Simulation summary

With hybrid DFT (HSE06), we obtain for As on C's site next to Mg on C's site in C [Fd-3m] (charge 0, spin 1/2, about C3v symmetry, nucleus: C with 4 C at 1.52 to 1.55 Å, 2.79 Å from the atom with the most spin, mean of 3 alike) a principal ¹³C hyperfine coupling constant of smallest magnitude of 7.22 MHz, an intermediate-magnitude principal value of the ¹³C hyperfine tensor of 7.31 MHz, a largest-magnitude principal value of the ¹³C hyperfine tensor of 12.6 MHz and a core-polarization correction to the ¹³C Fermi-contact hyperfine coupling of -1.60 MHz. With hybrid DFT (HSE06), we obtain for silicon-site vanadium neighboring a hydrogen interstitial in 4H-CSi [P6$_3$mc, no. 186] (4H polytype, charge -1, spin 1/2, on the hexagonal site of Si, about Cs symmetry, nucleus: C with 3 Si at 1.84 to 1.87 Å and 1 V at 2.00 Å, 2.0 Å from the atom with the most spin, mean of 2 alike) (remark: a mean over unlike nuclei or directions) a principal ¹³C hyperfine coupling constant of smallest magnitude of -14.7 MHz, an intermediate-magnitude principal value of the ¹³C hyperfine tensor of -18.0 MHz, a largest-magnitude principal value of the ¹³C hyperfine tensor of -19.1 MHz and a core-polarization correction to the ¹³C Fermi-contact hyperfine coupling of 3.43 MHz.